| Formula | Space group | System | Method | Remark | Result |
|---|---|---|---|---|---|
| niobium disilicide | P6₂22 | B bound to the Nb vacancy, B coordinated by 4 Si, vacancy formation energy included, referenced to α-rhombohedral B and elemental Nb | DFT (r2SCAN) | not checked against measurements | E_sol (no ZPE) 4.30 eV |
| Ti5Si3 | P63/mcm | Cl trapped at a vacancy of Ti, the lowest of the inequivalent Ti sites, Cl next to 5 Ti, including the vacancy's formation, Cl taken from HCl with release of H2, removed Ti referred to the pure element | RPBE on rescaled r²SCAN geometries | not checked against measurements; a site further from the vacancy may bind it more | E_sol (no ZPE) 2.45 eV; ZPE-corrected solution energy (ZPE from r2SCAN) 2.46 eV |
| ditantalum nitride | P3̄1m | P bound to the Ta vacancy, V_Ta-trapped P, 5 Ta/1 N coordination, host N relaxed away from lattice sites, V_Ta formation counted, P delivered by PH₃ with H₂ evolved, pure Ta reference | r²SCAN+rVV10 on rescaled r²SCAN geometries | not checked against measurements | E_sol (no ZPE) 2.36 eV; ZPE-corrected solution energy (ZPE from r2SCAN) 2.19 eV |
| titanium disilicide | Cmcm | chromium on the titanium site, chemical-potential range limited by precipitation of the pure elements or by vacancies forming spontaneously, without other compounds as competing phases | RPBE on r²SCAN geometries | not checked against measurements | heat of solution of bulk chromium at the Ti-rich limit 1.69 eV; heat of solution of bulk chromium at the Si-rich limit 0.31 eV |
| titanium diboride | P6/mmm | interstitial tantalum | optB86b-vdW on r²SCAN geometries | not checked against measurements; may not be converged with the cell's size; it pushes an atom of Ti off its site | Ta defect formation energy (reference: elemental bulk Ta) 11.21 eV |
| Cs interstitial in a-La₂O₃ | - | in charge state +1, E_F = (E_VBM + E_CBM)/2, averaged over the most favourable site per cell | PBEsol on r²SCAN geometries | not checked against measurements; a learned potential made the glass; the glass settled further in some cells; this method may prefer other sites | solution energy with respect to elemental bulk Cs -0.85 eV; solution energy relative to a free Cs atom -1.63 eV |
| RuTi | Pm3̄m | chromium on the titanium site, chemical-potential range limited by precipitation of the pure elements or by vacancies forming spontaneously, without other compounds as competing phases | PBEsol on r²SCAN geometries | not checked against measurements | heat of solution of bulk chromium at the Ru-rich limit 0.63 eV; heat of solution of bulk chromium at the Ti-rich limit 2.14 eV |
| interstitial Mn in a-SiCN:H with 39 at.% H | - | in charge state +2, E_F = (E_VBM + E_CBM)/2, averaged over the most favourable site per cell | PBEsol on r²SCAN geometries | not checked against measurements; the glass is a bond-switching model; the glass settled further in some cells | solution energy with respect to elemental bulk Mn 3.58 eV; solution energy relative to a free Mn atom -0.97 eV |
| Pt interstitial in a-Ta₄N₅ | - | relaxation started from the biggest holes in the network, averaged over sites | PBEsol on r²SCAN geometries | not checked against measurements; a learned potential made the glass; an estimate, as the glass settled further at some sites | solution energy with respect to elemental bulk Pt 0.20 eV |
| Ti₂AlN | P6₃/mmc | rhodium on the titanium site | DFT (r2SCAN) | not checked against measurements | Rh impurity formation energy, referenced to bulk Rh and bulk Ti 1.97 eV |
| Ni2Al3 | P-3m1 | Mn on Al's site, the lowest of the inequivalent sites | DFT (r2SCAN) | not checked against measurements | Mn impurity formation energy, referenced to bulk Mn and bulk Al 1.05 eV |
| ditungsten carbide | P3̄1m | N bound to the W vacancy, N coordinated by 5 W and 2 C, vacancy formation energy included, N referenced to N₂ gas and removed W to elemental W | RPBE on rescaled r²SCAN geometries | not checked against measurements | E_sol (no ZPE) 1.84 eV; ZPE-corrected solution energy (ZPE from r2SCAN) 1.87 eV |
| Hf₂Si₂O₅N₂ with an amorphous structure | - | one N2 molecule, most favorable site in one cell, center to nearest glass atom 2.57 Å before insertion, shortest contact after insertion 2.50 Å for N–O | rev-vdW-DF2 on r²SCAN+rVV10 geometries | not checked against measurements; a learned potential made the glass | solution energy E_sol (gas-phase reference, negative = bound) 0.99 eV |
| rhodium silicide | Pnma | sodium on the silicon site, chemical-potential range limited by precipitation of the pure elements or by vacancies forming spontaneously, without other compounds as competing phases | RPBE on r²SCAN geometries | not checked against measurements | heat of solution of bulk sodium at the Rh-rich limit 1.70 eV; heat of solution of bulk sodium at the Si-rich limit 3.28 eV |
| tungsten disilicide | I4/mmm | N bound to the Si vacancy, N coordinated by 1 Si and 4 W, vacancy formation energy included, N referenced to N₂ gas and removed Si to elemental Si | RPBE on rescaled r²SCAN geometries | not checked against measurements; vacancy energies converge slowly with the cell's size in this crystal | E_sol (no ZPE) 3.54 eV; ZPE-corrected solution energy (ZPE from r2SCAN) 3.56 eV |
| divanadium nitride | P3̄1m | magnesium on the vanadium site | DFT (r2SCAN) | not checked against measurements | Mg impurity formation energy, referenced to bulk Mg and bulk V 1.63 eV |
| amorphous SiO₂ structure of typical density obtained via bond-switching moves | - | one HF molecule, most favorable site in one cell, center to nearest glass atom 2.63 Å before insertion, shortest contact after insertion 1.70 Å for H–O | PBE0-D3(BJ) on r²SCAN+rVV10 geometries | not checked against measurements; the glass is a bond-switching model | solution energy E_sol (gas-phase reference, negative = bound) -0.49 eV |
| RhAl | Pm-3m | Co on Al's site | DFT (r2SCAN) | not checked against measurements | Co impurity formation energy, referenced to bulk Co and bulk Al 1.98 eV |
| Ru2Al3 | I4/mmm | Ta on Ru's site | PBEsol on r²SCAN geometries | not checked against measurements | Ta impurity formation energy, referenced to bulk Ta and bulk Ru 1.70 eV |
| extra Tl atom in FSG dielectric (SiOF) (7% F) | - | in charge state +1, E_F = (E_VBM + E_CBM)/2, averaged over the most favourable site per cell | r²SCAN+rVV10 on r²SCAN geometries | not checked against measurements; the glass is a bond-switching model | solution energy with respect to elemental bulk Tl -0.35 eV; solution energy relative to a free Tl atom -2.71 eV |
| platinum dialuminide | Fm3̄m | cobalt on the platinum site | DFT (r2SCAN) | not checked against measurements | Co impurity formation energy, referenced to bulk Co and bulk Pt 2.37 eV |
| ruthenium(IV) oxide | P4₂/mnm | Ar bound to the Ru vacancy, Ar with 6 O in its coordination shell, energy to create the vacancy included, uptake from Ar gas, Ru removed to a pure Ru reservoir | RPBE on rescaled r²SCAN geometries | not checked against measurements; run without spin, though r2SCAN would give the crystal moments | E_sol (no ZPE) 6.44 eV; ZPE-corrected solution energy (ZPE from r2SCAN) 6.49 eV |
| HfN | Fm-3m | Zr on Hf's site | DFT (r2SCAN) | not checked against measurements | Zr impurity formation energy, referenced to bulk Zr and bulk Hf -0.18 eV |
| tantalum carbide | Fm3̄m | bismuth on the carbon site | optB86b-vdW on r²SCAN geometries | not checked against measurements; may not be converged with the cell's size | Bi impurity formation energy, referenced to bulk Bi and diamond 10.22 eV |
| tungsten carbide | P6̄m2 | interstitial phosphorus, minimum-energy configuration, P_C plus kicked-out C, P coordination 6 W + 9 C, off-lattice host C, P2(g) as the P reservoir | DFT (r2SCAN) | not checked against measurements; the small cell strains the interstitial, raising its energy | E_sol (no ZPE) 5.06 eV; E_sol (with ZPE) 5.13 eV |
| tantalum diboride | P6/mmm | interstitial manganese | RPBE on r²SCAN geometries | not checked against measurements; it pushes an atom of B off its site | Mn defect formation energy (reference: elemental bulk Mn) 4.92 eV |
| amorphous hydrogenated silicon-rich nitride (SiN:H) with 13 atomic percent hydrogen (simulation cell Si₅₂N₅₆H₁₆) | - | one He atom, most favorable site in one cell, center to nearest glass atom 2.15 Å before insertion, shortest contact after insertion 2.19 Å for He–H | r²SCAN on r²SCAN+rVV10 geometries | not checked against measurements; the glass is a bond-switching model | solution energy E_sol (gas-phase reference, negative = bound) 0.05 eV |
| molybdenum mononitride | Pnma | zinc on the molybdenum site, chemical-potential range limited by precipitation of the pure elements or by vacancies forming spontaneously, without other compounds as competing phases | DFT (r2SCAN) | not checked against measurements; the perfect host can distort, which makes this less sure | heat of solution of bulk zinc at the Mo-rich limit 1.53 eV; heat of solution of bulk zinc at the N-rich limit 0.51 eV |
| molybdenum disilicide | I4/mmm | B bound to the Si vacancy, 5 Si and 5 Mo around B, counting Si vacancy formation relative to pure Si, B chemical potential set by its α-rhombohedral phase | PBEsol on rescaled r²SCAN geometries | not checked against measurements; vacancy energies converge slowly with the cell's size in this crystal | E_sol (no ZPE) 1.72 eV |
| NiSi2 | Fm-3m | Mn on Si's site, rich limits set by the pure elements or spontaneous vacancies, ignoring other compounds | PBEsol on r²SCAN geometries | not checked against measurements | heat of solution of bulk manganese at the Ni-rich limit -0.51 eV; heat of solution of bulk manganese at the Si-rich limit 0.17 eV |
| Ti₂AlC | P6₃/mmc | germanium on the carbon site | RPBE on r²SCAN geometries | not checked against measurements | Ge impurity formation energy, referenced to bulk Ge and diamond 3.94 eV |
| TiSi₂O₆ with an amorphous structure | - | one CH4 molecule, most favorable site in one cell, center to nearest glass atom 3.24 Å before insertion, shortest contact after insertion 2.45 Å for H–O | rev-vdW-DF2 on r²SCAN+rVV10 geometries | not checked against measurements; a learned potential made the glass | solution energy E_sol (gas-phase reference, negative = bound) -0.31 eV |